formula	space group	functional	remark	result
wurtzite-stannite Cu2HgGeS4	-	HSE06 with spin-orbit coupling	-	HSE06 direct–fundamental gap difference including SOC 0.00 eV; HSE06 band gap reduction due to spin-orbit coupling 0.01 eV
Pu2In	P63/mmc	r2SCAN	-	D_calc 11.91 g/cm3; energy relative to competing phases 72 meV atom⁻¹; atomization energy per atom 3.29 eV/atom; electronic density of states at the Fermi level N(E_F) 1.17 per eV per atom
(001)-oriented NbB3 surface	C2/c	r2SCAN	-	surface formation energy 1.38 J m⁻²
AgBi4Te7	P-3m1	r2SCAN+rVV10	-	enthalpy of formation -0.21 eV/atom
LiPa3O8	I4/mmm	HSE06	-	calculated smallest direct band-gap energy E_g,dir 4.32 eV; D_calc 9.24 g/cm3; energy relative to competing phases -31 meV atom⁻¹
Hf7VO16	P1	r2SCAN0	-	mean atomic volume 11.3 Å³/atom
(010)-oriented YNbO2(TeO3)2 surface	Cmce	r2SCAN	-	VBM depth below vacuum 6.37 eV
Ag3SbSe4	I-42m	HSE06	-	calculated smallest direct band-gap energy E_g,dir 0.51 eV
Ca2BeN2	I4/mmm	HSE06	-	calculated smallest direct band-gap energy E_g,dir 2.09 eV
Ag2ZnSnSeS3	Cm	HSE06	-	valence band complexity factor N_v*K* from HSE06 2.4; HSE06 hole effective mass along the lightest direction 0.30 m0; largest eigenvalue of the HSE06 hole effective mass tensor 9.86 m0; min[E_VB1(k) − E_VB2(k)] for the top two valence bands near the VBM (HSE06) 0.06 eV; assured hole Fermi surface complexity factor (HSE06) 2.4; assured DOS mass m_d* for holes from HSE06 1.20 m0
Ba3In2Sn3	Cmcm	r2SCAN+rVV10	-	D_calc 5.85 g/cm3; energy relative to competing phases 26 meV atom⁻¹; atomization energy per atom 3.53 eV/atom; electronic density of states at the Fermi level N(E_F) 0.21 per eV per atom
VTeSe	R3m	r2SCAN+rVV10	the magnetic order is undecided	total magnetic moment per atom 0.33 Bohr magnetons per atom